DFT results

LaSmO2Te (P3m1) was studied in hybrid DFT (HSE06) (remark: 4f levels left out), where its calculated band gap equals 1.8 eV.
ZrSnO3 (R-3, #148) was studied in r2SCANh, where its calculated band gap equals 3.2 eV.